Formula & Symmetry & System & Method & Remark & Result \\
\hline
m-hafnium(IV) oxide & - & Mg-N pair (Mg$_{Hf}$–N$_{O}$), charge 0, spin 1/2, on the O site with 3 Hf at a mean 2.08 Å, about C1 symmetry, nucleus: O with 1 N at 1.37 Å, 1 Mg at 2.16 Å and 1 Hf at 2.19 Å, 1.37 Å from the atom with the most spin & r²SCAN on HSE06 geometries & - & quadrupole coupling eQVzz/h of ¹⁷O -12.4 MHz; net spin on the atom (in its Voronoi cell) 0.177 electrons \\
α-Al2O3 & R-3c & Cl on O's site next to Ga on Al's site, charge 0, spin 1/2, about C1 symmetry, nucleus: O with 3 Al at 1.83 to 1.93 Å and 1 Ga at 1.98 Å, 1.98 Å from the atom with the most spin & HSE06 & this charge is never the stable one; the sign means little, as η is near 1 & quadrupole coupling eQVzz/h of ¹⁷O 1.63 MHz; field-gradient asymmetry η 0.96 \\